Within r²SCAN, rhombohedral ThOsH6 (space group R-3m, No. 166) is found to have an in-plane (ab) electron effective mass of 1.1 m_e and an electron effective mass me* along the c direction of 0.90 m_e.
perovskite HoCoO3 was studied in r2SCAN+U, where its electron effective mass me* along the c direction equals 0.96 m_e, its electron effective mass along a equals 0.97 m_e and its effective electron mass in the b direction equals 13 m_e.
monoclinic CsAgMgBr4 (space group P2_1/m, No. 11) was studied in r2SCAN+rVV10, where its effective electron mass in the b direction equals 0.34 m_e, its electron effective mass along a direction 19° from [10−1] equals 0.35 m_e and its electron effective mass along a direction 8° from [101] equals 0.38 m_e.
Within r2SCAN+rVV10, monoclinic La2OBr3 (space group C2/m, No. 12) is found to have an electron effective mass in a direction tilted 11 degrees from the a axis of 4.1 m_e, an effective electron mass in the b direction of 4.5 m_e and an electron m* at 11° relative to the a–b plane normal of 9.7 m_e.
BaAlSiH (space group P3m1) was studied in r²SCAN, where its in-plane (ab) electron effective mass equals 0.31 m_e and its electron effective mass me* along the c direction equals 1.3 m_e.
Within r²SCAN, monoclinic AcCuPuO6 (space group C2, No. 5) is found to have an effective electron mass in the b direction of 8.8 m_e and an electron effective mass along a of 16 m_e.
Within r²SCAN, tetragonal Cs2PuO4 (space group I4/mmm, No. 139) is found to have an in-plane (ab) electron effective mass of 3.1 m_e.
Within r²SCAN, triclinic AmSi2O2N2 (space group P1, No. 1) is found to have an electron m* at 2° relative to the a–b plane normal of 0.44 m_e, an electron effective mass in a direction tilted 8 degrees from the a axis of 0.63 m_e and a conduction-band effective mass 8° off the ac-plane normal of 0.78 m_e.
Within r2SCAN+rVV10, monoclinic GaBr (space group C2/m, No. 12) is found to have an electron effective mass in a direction tilted 9 degrees from the a axis of 0.31 m_e, an effective electron mass in the b direction of 0.58 m_e and an electron m* at 9° relative to the a–b plane normal of 0.77 m_e.
trigonal ordered RbYTe1.5Se0.5 (space group P3m1, No. 156) was studied in r2SCAN+rVV10, where its in-plane (ab) electron effective mass equals 0.48 m_e and its electron effective mass me* along the c direction equals 0.72 m_e.
triclinic Co2Mn3Sn(PO4)6 (space group P1, No. 1) was studied in r2SCAN+U, where its electron eff. mass (17° off the (100) normal) equals 4.3 m_e, its electron effective mass along a direction 16° from [01−1] equals 6.0 m_e and its electron effective mass along a direction 8° from [011] equals 13 m_e.
hexagonal Mg(SH)I (space group P6_3mc, No. 186) was studied in r2SCAN+rVV10, where its in-plane (ab) electron effective mass equals 0.53 m_e and its electron effective mass me* along the c direction equals 0.42 m_e.
Within r2SCAN+U, Mn2OF3 (space group Cmcm) is found to have an effective electron mass in the b direction of 0.32 m_e, an electron effective mass along a of 1.9 m_e and an electron effective mass me* along the c direction of 2.7 m_e.
Within r2SCAN+U, monoclinic ThU4O10 (space group C2, No. 5) is found to have an electron effective mass me* along the c direction of 8.9 m_e and an effective electron mass in the b direction of 23 m_e.
Within r2SCAN+U+rVV10, monoclinic TlTiVCl6 (space group C2/c, No. 15) is found to have an electron effective mass along a direction 6° from [101] of 7.9 m_e and an electron effective mass in a direction tilted 31 degrees from the a axis of 24 m_e.
LuRhO3 (space group Pnma) was studied in r²SCAN, where its electron effective mass me* along the c direction equals 2.1 m_e, its electron effective mass along a equals 2.3 m_e and its effective electron mass in the b direction equals 23 m_e.
orthorhombic CaGaF5 (space group P2_12_12_1, No. 19) was studied in r²SCAN, where its electron effective mass me* along the c direction equals 0.61 m_e, its electron effective mass along a equals 0.63 m_e and its effective electron mass in the b direction equals 0.64 m_e.
C12H11CdN5O6 (space group P-1) was studied in r2SCAN+rVV10, where its electron effective mass along a direction 4° from [1−10] equals 16 m_e and its electron effective mass along [110] equals 20 m_e.
Zr2ON2 (space group P1) was studied in r²SCAN, where its electron effective mass along a direction 3° from [011] equals 0.61 m_e, its electron effective mass along a direction 2° from [110] equals 0.77 m_e and its electron effective mass along a direction 2° from [101] equals 0.79 m_e.
monoclinic Ba2(H2PO3)2(C2O4) (space group C2/c, No. 15) was studied in r2SCAN+rVV10, where its electron m* at 8° relative to the a–b plane normal equals 3.3 m_e, its electron effective mass in a direction tilted 8 degrees from the a axis equals 4.9 m_e and its effective electron mass in the b direction equals 7.9 m_e.
monoclinic SrAgScSe3 (space group P2_1/m, No. 11) was studied in r²SCAN, where its effective electron mass in the b direction equals 0.42 m_e, its electron effective mass in a direction tilted 6 degrees from the a axis equals 0.44 m_e and its electron m* at 6° relative to the a–b plane normal equals 2.5 m_e.
tetragonal Ti2FePdSb2 (space group I-42d, No. 122) was studied in r²SCAN, where its in-plane (ab) electron effective mass equals 1.8 m_e and its electron effective mass me* along the c direction equals 2.0 m_e.
orthorhombic Rb3Mn2Br4Cl3 (space group Immm, No. 71) was studied in r2SCAN+U+rVV10, where its effective electron mass in the b direction equals 0.50 m_e, its electron effective mass along a equals 0.60 m_e and its electron effective mass me* along the c direction equals 2.1 m_e.
Within r2SCAN+rVV10, orthorhombic HoO(NO3) (space group Pcca, No. 54) is found to have an electron effective mass along a of 7.8 m_e, an electron effective mass me* along the c direction of 9.6 m_e and an effective electron mass in the b direction of 42 m_e.
triclinic Ag2Se2O7 (space group P-1, No. 2) was studied in r²SCAN, where its electron effective mass at 19° from the c axis equals 0.42 m_e, its electron effective mass along a direction 19° from [1−11] equals 0.43 m_e and its electron effective mass along a direction 23° from [11−1] equals 0.45 m_e.
Within r2SCAN+rVV10, monoclinic Rb3InBr6 (space group P2_1/c, No. 14) is found to have an effective electron mass in the b direction of 0.70 m_e, an electron m* at 13° relative to the a–b plane normal of 0.77 m_e and an electron effective mass in a direction tilted 13 degrees from the a axis of 0.92 m_e.
Within r2SCAN+rVV10, hexagonal Eu4OBr6 (space group P6_3mc, No. 186) is found to have an in-plane (ab) electron effective mass of 0.33 m_e and an electron effective mass me* along the c direction of 0.32 m_e.
orthorhombic BaEr2S4 (space group Pnma, No. 62) was studied in r²SCAN, where its effective electron mass in the b direction equals 0.29 m_e, its electron effective mass me* along the c direction equals 0.63 m_e and its electron effective mass along a equals 1.0 m_e.
Within r2SCAN+rVV10, CsAuS3 (space group C2/c) is found to have an electron effective mass in a direction tilted 7 degrees from the a axis of 0.74 m_e, an electron m* at 7° relative to the a–b plane normal of 0.87 m_e and an effective electron mass in the b direction of 1.3 m_e.
trigonal K3V5O14 (space group P31m, No. 157) was studied in r²SCAN, where its in-plane (ab) electron effective mass equals 1.4 m_e.
Within r²SCAN, monoclinic SrMoON2 (space group P2_1/c, No. 14) is found to have an electron effective mass at 3° from the c axis of 0.58 m_e, an electron eff. mass (3° off the (100) normal) of 0.64 m_e and an effective electron mass in the b direction of 17 m_e.
Within r²SCAN, orthorhombic EuAl4S7 (space group Pmn2_1, No. 31) is found to have an electron effective mass along a of 0.31 m_e, an electron effective mass me* along the c direction of 0.94 m_e and an effective electron mass in the b direction of 1.7 m_e.